compound	system	functional	remark	difference in gas-referenced transition-state energy between the covered and clean surfaces (covered − clean) [eV]
reaction Ru(Me-amd)2(CO)2* + O* → Ru(CH3NC(CH3)NCH2)(Me-amd)(CO)2* + OH* on Ru(0001) precovered with 5.0 O per nm²	1.59 nm² cell, Me-amd: N,N'-dimethylacetamidinate	rev-vdW-DF2	this method missed its lab check on clean surfaces' barriers; the clean surface was searched harder than the layer; the clean surface's cell may differ in width	1.52
reaction Rh(C2H4)2(acac)* → Rh(C2H4)2* + acac* on Rh(111) precovered with 10.2 Si per nm²	1.57 nm² cell, acac: acetylacetonate	rev-vdW-DF2	this method missed its lab check on clean surfaces' barriers; the saddle has no imaginary mode on a rigid slab; the surface itself rearranges; the clean surface's value is doubtful	-1.59
surface reaction N₂O* → NO* + N* on the (111) face of iridium at an initial methylcyclopentadienyl (MeCp) coverage of 1.9 nm⁻²	surface cell area 1.61 nm²	r2SCAN+rVV10//rev-vdW-DF2	the same calculation in rev-vdW-DF2 missed its lab check on clean surfaces' barriers; the barrier may be too high, as the path starts above the reactants' lowest state; the clean surface's cell may differ in width	0.07